formula  symmetry  method  spectral reflectance R(λ) at 450 nm [%]  spectral reflectance R(λ) at 550 nm [%]  spectral reflectance R(λ) at 633 nm [%]  spectral reflectance R(λ) at 650 nm [%]
Ag3 La4 Ni1  P4/mmm  r²SCAN  44  53  51  52
Ca4 Ir1 Sr1  Immm  r²SCAN  39  53  58  60
Cu3 La1 Zn2  P6/mmm  r²SCAN  49  55  68  71
Ti3Ir2Ge3  P-62m  r²SCAN  54  56  52  52